HSE06 gives A15 SnTa3 (+3% uniaxial strain along [111]) a density of states within about 0.2 eV of the Fermi energy of 0.719 states/eV per atom.
PBEsol gives ordered Cd0.75Hg0.25S0.5Se0.5 (space group R-3m, No. 166) a density of states within about 0.2 eV of the Fermi energy of 0.332 states/eV per atom.
MVS gives NaRhF6 (space group R-3) a density of states within about 0.2 eV of the Fermi energy of 0.881 states/eV per atom, a spin polarisation in the vicinity of the Fermi level of -100 % and a largest local spin magnetic moment μ_spin of 1.241 μB.
PBEsol gives Nb3V (space group Cmcm, No. 63) (-3% uniaxial strain along [001], other dimensions held) a density of states within about 0.2 eV of the Fermi energy of 1.447 states/eV per atom, an elastic strain energy of 14.02 meV/atom and a uniaxial tensile stress (negative in compression) of -8.681 GPa.
HISS predicts that Co2Ga4NiY (space group R-3m, No. 166) (-1.5% uniaxial strain along [0001], other dimensions held) has a density of states within about 0.2 eV of the Fermi energy of 0.337 states/eV per atom.
PBEsol gives As2LiSrZn (space group I-4m2, No. 119) (on the lattice of SrPdZnAs2) a density of states within about 0.2 eV of the Fermi energy of 0.373 states/eV per atom.
TM predicts that Cr2Ir (space group Fd-3m, No. 227) (+0.5% biaxial strain in the (001) plane) has a density of states within about 0.2 eV of the Fermi energy of 0.740 states/eV per atom, an elastic strain energy of 0.965 meV/atom and a mean in-plane stress (negative in compression) of 2.559 GPa.
LDA gives Pt3Ge (space group I4/mcm) (remark: doubtful: the average over energy may be far from the value at the Fermi level itself, and can even change the other way) a density of states within about 0.2 eV of the Fermi energy of 0.265 states/eV per atom.